DFT results

Formula & Space group & Theory & Bulk modulus [GPa] \\
\hline
Sr-Cu-Ga compound Sr3CuGa2 & C2/c, #15 & r2SCAN & 32 \\